DFT results

PBEsol on HSE06 geometries gives substitutional Pd complexed with a H interstitial in diamond cubic Si [No. 227] (charge 0, spin 1/2, about C1 symmetry, nucleus: Si with 4 Si at 2.35 to 2.36 Å, 3.83 Å from the atom with the most spin) (remark: the isotropic part lacks core polarization) a ²⁹Si Fermi contact term of -17.5 MHz and an axial component b of the ²⁹Si hyperfine tensor (A∥ = a + 2b) of -3.72 MHz.
r2SCAN on HSE06 geometries gives a Fe interstitial in 4H-SiC [No. 186] (4H polytype, charge -1, spin 1/2, about C1 symmetry, nucleus: Si with 4 C at 1.88 to 2.03 Å and 1 Fe at 2.19 Å, 2.19 Å from the atom with the most spin) (remark: the isotropic part lacks core polarization) a ²⁹Si Fermi contact term of 7.80 MHz and an axial component b of the ²⁹Si hyperfine tensor (A∥ = a + 2b) of -4.25 MHz.